At the MACE-MPA-0 (machine-learned potential) level, Ga4B3Sb7 (R3) (remark: without LO-TO splitting) shows a maximum zone-center phonon frequency (no LO-TO splitting) of 411 cm^-1. At the PET-OMat-S (machine-learned potential) level, YSc4Ir5 (P4/mmm) (remark: without LO-TO splitting) shows a maximum zone-center phonon frequency (no LO-TO splitting) of 337 cm^-1. According to MACE-MPA-0 (machine-learned potential), TaHf2Cr4Mo (Pmmm) (remark: without LO-TO splitting) has a maximum zone-center phonon frequency (no LO-TO splitting) of 214 cm^-1. At the SevenNet-l3i5 (machine-learned potential) level, Co3Cu (Pmmn) (remark: without LO-TO splitting) shows a maximum zone-center phonon frequency (no LO-TO splitting) of 257 cm^-1. According to EAM (force field), MgPdAu6 (I4/mmm) (remark: without LO-TO splitting) has a maximum zone-center phonon frequency (no LO-TO splitting) of 307 cm^-1. According to PET-OMat-S (machine-learned potential), TiNb5B3 (R3) (remark: without LO-TO splitting) has a maximum zone-center phonon frequency (no LO-TO splitting) of 618 cm^-1. At the PET-OMat-S (machine-learned potential) level, Co2Rh3Al4 (Pmmm) (remark: without LO-TO splitting) shows a maximum zone-center phonon frequency (no LO-TO splitting) of 375 cm^-1. According to PET-MAD-S 1.6 (machine-learned potential), AgRa2ReO6 (Fm-3m) (remark: without LO-TO splitting) has a maximum zone-center phonon frequency (no LO-TO splitting) of 713 cm^-1. At the DFT-r2SCAN level, Nb8Cr (I4/mmm) (remark: without LO-TO splitting) shows a maximum zone-center phonon frequency (no LO-TO splitting) of 209 cm^-1. At the PET-OMat-S (machine-learned potential) level, Li2TaBiSe6 (R-3) (remark: without LO-TO splitting) shows a maximum zone-center phonon frequency (no LO-TO splitting) of 290 cm^-1. At the PET-OMat-S+D3(BJ) (machine-learned potential) level, Rb4AgI5 (Immm) (remark: without LO-TO splitting) shows a maximum zone-center phonon frequency (no LO-TO splitting) of 104 cm^-1. At the DFT-PBEsol level, rock-salt YSe (at 4.5 GPa) (remark: without LO-TO splitting) shows a maximum zone-center phonon frequency (no LO-TO splitting) of 232 cm^-1. According to EAM (force field), Fe3Pt2Ni3 (P-4m2) (remark: without LO-TO splitting) has a maximum zone-center phonon frequency (no LO-TO splitting) of 281 cm^-1. At the PET-OMAD-S (machine-learned potential) level, CaMg5Ga2 (Immm) (remark: without LO-TO splitting) shows a maximum zone-center phonon frequency (no LO-TO splitting) of 269 cm^-1. According to rVV10, C5H8Se3 (C2/c) (remark: without LO-TO splitting) has a maximum zone-center phonon frequency (no LO-TO splitting) of 3030 cm^-1. At the MACE-MPA-0 (machine-learned potential) level, Na2ZrSO6 (R-3) (remark: without LO-TO splitting) shows a maximum zone-center phonon frequency (no LO-TO splitting) of 776 cm^-1. According to vdW-DF, MgNbRuAl (F-43m) (remark: without LO-TO splitting) has a maximum zone-center phonon frequency (no LO-TO splitting) of 354 cm^-1. At the DFT-PBEsol level, Sr3PbH2 (Cmcm) (remark: without LO-TO splitting) shows a maximum zone-center phonon frequency (no LO-TO splitting) of 969 cm^-1. At the PET-OMat-S (machine-learned potential) level, TaNbMn2Cr2 (Imm2) (remark: without LO-TO splitting) shows a maximum zone-center phonon frequency (no LO-TO splitting) of 354 cm^-1. At the r2SCAN+D3(BJ) level, C8H18N2O4 (C2/m) (at 1.5 GPa) (remark: without LO-TO splitting) shows a maximum zone-center phonon frequency (no LO-TO splitting) of 3156 cm^-1. According to HSE06+D3(BJ), XeC2O4F2 (C2/m) (at 0.5 GPa) (remark: without LO-TO splitting) has a maximum zone-center phonon frequency (no LO-TO splitting) of 2419 cm^-1. At the PET-MAD-S 1.6 (machine-learned potential) level, LaAgF4 (P4/mmm) (remark: without LO-TO splitting) shows a maximum zone-center phonon frequency (no LO-TO splitting) of 364 cm^-1. At the MACE-MPA-0 (machine-learned potential) level, NbW6Al (P4/mmm) (remark: without LO-TO splitting) shows a maximum zone-center phonon frequency (no LO-TO splitting) of 285 cm^-1. According to MACE-MPA-0 (machine-learned potential), Hg3CdS2Se2 (R-3m) (remark: without LO-TO splitting) has a maximum zone-center phonon frequency (no LO-TO splitting) of 212 cm^-1. According to SevenNet-l3i5 (machine-learned potential), Y2MnIr4As3 (P-4m2) (remark: not the ground state; doubtful: it relaxed to a cell whose proportions differ from the given one's by over 8%; without LO-TO splitting) has a maximum zone-center phonon frequency (no LO-TO splitting) of 290 cm^-1. At the MACE-MPA-0 (machine-learned potential) level, Ti6CrAl5 (P2/m) (remark: without LO-TO splitting) shows a maximum zone-center phonon frequency (no LO-TO splitting) of 330 cm^-1. At the MACE-MPA-0+D3(BJ) (machine-learned potential) level, CaZnAsI (R-3m) (remark: without LO-TO splitting) shows a maximum zone-center phonon frequency (no LO-TO splitting) of 240 cm^-1. At the vdW-DF-cx level, TlNa2Bi (Pmmn) (remark: without LO-TO splitting) shows a maximum zone-center phonon frequency (no LO-TO splitting) of 175 cm^-1. At the PET-OMat-S (machine-learned potential) level, Ni6ZnIn (P-6m2) (remark: without LO-TO splitting) shows a maximum zone-center phonon frequency (no LO-TO splitting) of 273 cm^-1. At the MACE-MPA-0 (machine-learned potential) level, MnCdAl2 (I4/mmm) (remark: not the ground state; without LO-TO splitting) shows a maximum zone-center phonon frequency (no LO-TO splitting) of 271 cm^-1. At the DFT-PBEsol level, FePt2Pd (Pmmm) (remark: without LO-TO splitting) shows a maximum zone-center phonon frequency (no LO-TO splitting) of 218 cm^-1. According to PET-OMat-S (machine-learned potential), Cd5Mg3S7Te (Cm) (remark: without LO-TO splitting) has a maximum zone-center phonon frequency (no LO-TO splitting) of 333 cm^-1.